DFT results

PET-OMat-S (machine-learned potential) predicts that In2BiSb3Te2 [P1, No. 1] has a formation enthalpy of -0.1 eV/atom.

GAM predicts that Ba2Sr2Mg4Si3Ge [I4mm, No. 107] has a formation enthalpy of 0.0 eV/atom.

DFT (LDA) gives CsRbCa2As2 [P4mm, No. 99] a formation enthalpy of -0.9 eV/atom.

MS2 gives TiRhP [F-43m, No. 216] a formation enthalpy of -0.9 eV/atom.